First-principles data

r2SCANh run on Pt35SiS36 (space group Pmm2) finished: ρ = 9.96 g/cm^3